Calculated properties

* BaLa2Se3 [No. 164]: PET-OMat-S (machine-learned potential) lowest optical phonon frequency at Γ (imaginary shown as negative) 70.26 cm⁻¹
* Pt2NiSi3 [No. 160]: PET-OMat-S (machine-learned potential) lowest optical phonon frequency at Γ (imaginary shown as negative) 54.88 cm⁻¹
* NiIr2Si2 [No. 164]: r²SCAN lowest optical phonon frequency at Γ (imaginary shown as negative) 115.3 cm⁻¹
* Zr4GeC2Se [No. 187]: MACE-MPA-0 (machine-learned potential) lowest optical phonon frequency at Γ (imaginary shown as negative) 76.54 cm⁻¹
* Na2HI [No. 123]: DFT-LDA lowest optical phonon frequency at Γ (imaginary shown as negative) -183.1 cm⁻¹
* La2Pd6In [P-3m1]: GGA-PBEsol lowest optical phonon frequency at Γ (imaginary shown as negative) 76.14 cm⁻¹
* hexalithium uranate [No. 166], (0001) biaxial strain, ε = +3%: r²SCAN lowest optical phonon frequency at Γ (imaginary shown as negative) 81.22 cm⁻¹, mean electronic dielectric constant ε∞ 3.024, polarization-averaged long-wavelength refractive index 1.739, birefringence (ne − no) -0.082
* C10H18Br2N4S2Sn [No. 2], at 6 gigapascals: rVV10 (remark: doubtful: the cell's symmetry or starting geometry may have kept it from a lower structure) lowest optical phonon frequency at Γ (imaginary shown as negative) -67.16 cm⁻¹
* C5H12N2S [No. 14]: r2SCAN+D3(BJ) lowest optical phonon frequency at Γ (imaginary shown as negative) 37.19 cm⁻¹
* Y4NO3 [No. 221]: HSE lowest optical phonon frequency at Γ (imaginary shown as negative) 165.7 cm⁻¹
* UNi4Al [No. 216], (001) biaxial strain, ε = +2%: MACE-MPA-0 (machine-learned potential) lowest optical phonon frequency at Γ (imaginary shown as negative) 44.11 cm⁻¹
* CaNiSi2 [P63/mmc]: HISS lowest optical phonon frequency at Γ (imaginary shown as negative) 83.26 cm⁻¹
* C2H14F4O5SeZr [No. 2]: rVV10 lowest optical phonon frequency at Γ (imaginary shown as negative) 44.64 cm⁻¹
* In3Au2P5 [No. 123]: PET-OMat-S (machine-learned potential) lowest optical phonon frequency at Γ (imaginary shown as negative) -39.72 cm⁻¹
* La2Y3ScO9 [No. 156]: SevenNet-0+D3(BJ) (machine-learned potential) lowest optical phonon frequency at Γ (imaginary shown as negative) 44.29 cm⁻¹
* C8H6O4 [No. 2], at 1 gigapascals: rVV10 lowest optical phonon frequency at Γ (imaginary shown as negative) 69.98 cm⁻¹
* C12H16HgN2S8 [No. 12]: rVV10 lowest optical phonon frequency at Γ (imaginary shown as negative) 11.73 cm⁻¹
* MnPt5Zn4 [No. 123]: rVV10 lowest optical phonon frequency at Γ (imaginary shown as negative) 39.32 cm⁻¹
* Ti2TaMoGe2 [No. 26]: PET-OMat-S (machine-learned potential) lowest optical phonon frequency at Γ (imaginary shown as negative) 96.00 cm⁻¹
* Mo3Co2NiSi3 [No. 156]: GGA-PBEsol lowest optical phonon frequency at Γ (imaginary shown as negative) 60.13 cm⁻¹
* RbMgAs [No. 129]: PBEsol+D3(BJ) lowest optical phonon frequency at Γ (imaginary shown as negative) 74.08 cm⁻¹
* AgFeSnSe4 [No. 74]: PET-OMat-S (machine-learned potential) lowest optical phonon frequency at Γ (imaginary shown as negative) 49.68 cm⁻¹
* HfTi2Pt [No. 40]: MACE-MPA-0 (machine-learned potential) lowest optical phonon frequency at Γ (imaginary shown as negative) 64.49 cm⁻¹
* K2AgCl [No. 63]: r²SCAN lowest optical phonon frequency at Γ (imaginary shown as negative) 30.88 cm⁻¹
* SrTiIrAl [No. 216]: PET-OMat-S (machine-learned potential) lowest optical phonon frequency at Γ (imaginary shown as negative) 104.8 cm⁻¹
* C18H4Cl4As4S4 [No. 2]: rVV10 lowest optical phonon frequency at Γ (imaginary shown as negative) 30.74 cm⁻¹
* Zn2In2S2Se3 [No. 164]: r2SCAN+D3(BJ) lowest optical phonon frequency at Γ (imaginary shown as negative) -77.57 cm⁻¹
* Sr3Ga3Si2SbO14 [No. 150]: SevenNet-0 (machine-learned potential) lowest optical phonon frequency at Γ (imaginary shown as negative) 64.36 cm⁻¹
* Ta5Al2C3 [R-3m]: SevenNet-l3i5 (machine-learned potential) lowest optical phonon frequency at Γ (imaginary shown as negative) 39.52 cm⁻¹
* TaNbS5 [No. 71]: MACE-MPA-0 (machine-learned potential) lowest optical phonon frequency at Γ (imaginary shown as negative) -138.8 cm⁻¹
* TiZnCd2 [No. 123]: HSE lowest optical phonon frequency at Γ (imaginary shown as negative) 84.87 cm⁻¹
* CoPtCu2Al4 [No. 99]: SevenNet-0 (machine-learned potential) lowest optical phonon frequency at Γ (imaginary shown as negative) 46.20 cm⁻¹